Simulation summary

YHfNbO<sub>6</sub> in P-1, no. 2 | DFT (PBE) | total magnetic moment per atom 0.0 μ_B/atom
CdInGaS<sub>4</sub> in R3m, no. 160 | r²SCAN+rVV10 | total magnetic moment per atom 0.0 μ_B/atom